a Cu$_4$MnGd(001) slab (#65) was studied in r2SCAN, where its surface energy σ equals 1.5 J/m^2.

Within PBEsol, a Tl$_6$CdCs$_6$Ge$_6$(0001) slab (#148) (remark: perhaps lowered by a distortion) is found to have a surface energy σ of 0.2 J/m^2.

Within r2SCAN, an ordered Mg$_{0.7}$Cd$_{0.3}$Se$_{0.2}$S$_{0.8}$(10$\bar{1}$0) slab (#156) is found to have a surface energy σ of 0.5 J/m^2.

Within r2SCAN, the (100) surface of Cu3Ge2Si3P6 (I-43m) is found to have a surface energy σ of 1.1 J/m^2.